## Pb4CuMg7 (Imm2), pair in the middle configuration
SevenNet-l3i5 (machine-learned potential) results
E_int of the pair (< 0 for attraction): 0.041 eV

## Hf7SrC8 (Fmmm), two dopants in close proximity
PET-OMat-S (machine-learned potential) results
E_int of the pair (< 0 for attraction): -0.490 eV

## Pt3Cs6CP5 (P1), distant dopant pair
r2SCAN meta-GGA results
E_int of the pair (< 0 for attraction): -0.045 eV

## La4Pt2Pd6Al7Ni (C2), close pair
PET-MAD-S 1.6 (machine-learned potential) results
E_int of the pair (< 0 for attraction): -0.139 eV

## Pt2Nb2S7Br (Cm), two dopants in close proximity
rVV10 results
E_int of the pair (< 0 for attraction): 0.866 eV

## Sn7BeRu4 (Cm), two dopants in close proximity
WC results
remark: doubtful: it includes the strain energy of another functional's geometry
E_int of the pair (< 0 for attraction): -0.294 eV

## Sc7MoN8 (P4/mmm), far pair
r2SCAN meta-GGA results
remark: doubtful
E_int of the pair (< 0 for attraction): -0.210 eV

## Al3TiTa11C9 (Cm), distant dopant pair
HSE06 hybrid DFT results
remark: doubtful: it includes the strain energy of another functional's geometry
E_int of the pair (< 0 for attraction): 0.225 eV

## Sc10TaGe5 (C2/m), close pair
PET-MAD-S 1.6 (machine-learned potential) results
E_int of the pair (< 0 for attraction): -0.381 eV

## BiTa4S7 (Cm), pair in the middle configuration
PET-OMAD-S (machine-learned potential) results
remark: doubtful: it includes the strain energy of another functional's geometry
E_int of the pair (< 0 for attraction): -0.092 eV

## Pt3Cu16Au2Zn3 (P1), middle pair
DFT (PBEsol) results
remark: doubtful: the reference from which the result counts may be unsound
E_int of the pair (< 0 for attraction): -0.096 eV

## Nb6Pd3S16Br2 (Cm), two dopants in close proximity
r2SCAN+D3(BJ) results
remark: doubtful: the reference from which the result counts may be unsound
E_int of the pair (< 0 for attraction): -0.245 eV

## CsK11Ga12H12 (P1), far pair
MACE-MPA-0 (machine-learned potential) results
E_int of the pair (< 0 for attraction): -0.031 eV

## Cu4Zn2Sn2SeS7 (Cc), far pair
r2SCAN meta-GGA results
E_int of the pair (< 0 for attraction): -0.018 eV

## MnMo5Ru2C4N4 (Cm), middle pair
r2SCAN+SOC results
remark: doubtful: the cells may differ in a second way, such as a distortion that only some of them made, so their differences needn't come from the stated change
E_int of the pair (< 0 for attraction): -0.645 eV

## Be13AsTe12 (P-1), pair in the middle configuration
DFT-LDA results
remark: doubtful: it includes the strain energy of another functional's geometry
E_int of the pair (< 0 for attraction): -0.004 eV